Computed values

| Formula | Case | Theory | Remark | Result |
|---|---|---|---|---|
| Si(001)-(2×1) with SB steps having rebonded edges and Cl passivation away from the reaction site | reaction Cl* + H* → HCl(g) (recombinative desorption) at two neighbouring rebonded atoms at a step's foot (Si-Cl and Si-H), 4.73 nm² slab cell | transition-state theory on r2SCAN+rVV10 | this method missed its lab check on barriers; the products lie above the transition state; the saddle may be that of another motion | log10 of the rate constant in s⁻¹ at 400 °C -8.0; log10 of the rate constant in s⁻¹ at 600 °C -2.9; log10 of the rate constant in s⁻¹ at 800 °C 0.4; log10 of the rate constant in s⁻¹ at 1000 °C 2.6 |
| (OH + H)/Si0.5Ge0.5(100) (one Si–OH and one Ge–H per dimer, alternate sides of the row) | etch step (*Ge)(*GeH)(*Si)Si(OH) + HF(g) + H2O(g) → (*GeH)(*Si)SiF(OH) + *GeH + H2O(g) (HF breaking the Si-Ge back bond, with H2O as the proton's relay), initial coordination shell of Si: O at 1.66 Å, Si at 2.36 Å, two Ge at 2.39 and 2.47 Å, rupture of the 2.39 Å bond, supercell area 1.22 nm² | transition-state theory on rev-vdW-DF2//r2SCAN+rVV10 | r2SCAN+rVV10 missed its lab check on barriers; one random arrangement of the alloy | log10 of the rate constant in s⁻¹ for reaction from the adsorbed state at 25 °C -14.2; log10 of the rate constant in s⁻¹ for reaction from the adsorbed state at 250 °C -2.7; log10 of the rate constant in s⁻¹ for reaction from the adsorbed state at 600 °C 3.4 |
| α-cristobalite SiO2(101) slab terminated by 4.9 single Si–OH groups per nm² of surface | etch step (*O)3SiF + HF(g) + iPrOH(g) → (*O)2SiF2 + *OH + CH3(CH(CH3)(OH))(g) (HF breaking the Si-O back bond, with iPrOH as the proton's relay), periodic slab with a lateral area of 1.63 nm² | transition-state theory on rev-vdW-DF2//r2SCAN+rVV10 | r2SCAN+rVV10 missed its lab check on barriers; a higher saddle may lie on the way; a lower path may exist; the products lie above the transition state | log10 of the rate constant in s⁻¹ for reaction from the adsorbed state at 25 °C -12.2; log10 of the rate constant in s⁻¹ for reaction from the adsorbed state at 250 °C -1.9; log10 of the rate constant in s⁻¹ for reaction from the adsorbed state at 600 °C 3.6 |